[r2SCAN meta-GGA] monoclinic FrNa2Be6(BO3)5 [C2, No. 5]: hole mass (at 12° from [10−1]) = 6.3 m_e, hole mass (at 20° from the normal to the ab plane) = 15 m_e, hole mass (along b) = 34 m_e